Calculated properties

Al$_{3}$Zn (C2/m, no. 12) / GGA-PBEsol / density of states within about 0.2 eV of the Fermi energy: 0.366 states/eV per atom / ⟨v$_{F}$⟩: 11.04 10⁵ m/s / Voigt–Reuss–Hill shear modulus: 31.38 GPa / modulus of elasticity (Hill average): 83.68 GPa / ν (Hill average): 0.333 / v$_{L}$ (polycrystal): 5.701 km s⁻¹